[r2SCAN] Bi2ReO6 (Aea2): nearest-neighbour Re–O distance = 1.87 angstrom, nearest-neighbour Bi–O distance = 2.20 angstrom